sodium in an interstitial site at the Si(001)/SiO2 interface, graded-interface model, 1.69×10¹⁴ per cm² by DFT-HSE06 (remark: a lone dopant may differ; an idealized interface; this method failed its lab check) → segregation energy (from the interior of Si) -2.60 eV
cubic GeTe(111) covered by hexagonal NbSi2(0001) by r2SCAN+rVV10 with HSE06 band edges (remark: this method failed a lab check: a barrier's change between two metals on one substrate) → electron barrier 0.55 eV, hole barrier -0.26 eV